First-principles data

Calculations on Hf on Bi's site in rhombohedral Bi2Te3 [R-3m] with DD-RSH-CAM yield a distance from the Hf atom to its nearest neighbour, Te (charge +1) of 2.91 Å and a displacement of the Hf atom from the lattice site (charge +1) of 0.24 Å.